At the r2SCAN level, the rhombohedral Ag16Ba2Li(02-21) surface in #160 shows a surface energy σ of 0.82 J m⁻².
At the r2SCAN+rVV10 level, the (111) surface of ZrOSe in P213 shows a surface energy σ of 0.93 J m⁻².
According to r2SCAN+rVV10, the orthorhombic F12HgLi2Sn2(110) surface in #35 has a surface energy σ of 0.36 J m⁻².
According to r2SCAN+D4, the monoclinic BiH2LiO4(110) surface in #14 has a surface energy σ of 0.65 J m⁻².
At the r2SCAN level, the orthorhombic ordered Ga0.5Al0.5N(110) surface in #26 shows a surface energy σ of 2.13 J m⁻².
At the r2SCAN+rVV10 level, the cubic Ag3TaTe4(311) surface in #215 (remark: may be polar) shows a surface energy σ of 0.55 J m⁻².
According to r2SCAN+rVV10, the orthorhombic Nb2O5(211) surface in #59 has a surface energy σ of 0.98 J m⁻².
According to LDA, the monoclinic Hf8N12ScTi(10-2) surface in #12 has a surface energy σ of 1.62 J m⁻².